Computed values

triclinic In2GaAlSb3As (P1) by HSE06 => atomic volume 30.2 Å3/atom